We ran PBE+D3(BJ) on SbNbC2 in P63mc and found that its calculated energy gap is 0.00 eV.
When Y<sub>2</sub>Ag<sub>2</sub>MgSn in P3m1 (1/1 SL) is calculated with r2SCAN, the volume is 24.0 Å3/atom.
We ran PBEsol on Ca4AsPO in I4mm (3 + 3 superlattice) and found that its volume is 21.7 Å3/atom.
We ran revPBE on ZrSnGeSiO<sub>8</sub> in Pm (1/1 SL) and found that its reciprocal of the direction-averaged inverse hole effective mass is 1.757 m₀.